DFT results

Bi2TiAlO6 (space group P4/mmm) / SevenNet-l3i5 (machine-learned potential) / elastic constant C44: 60.58 GPa / Poisson's ratio (Hill average): 0.348 / longitudinal speed of sound in a polycrystal: 5.604 km/s / transverse speed of sound in a polycrystal: 2.705 km/s / elastic Debye temperature: 399.5 K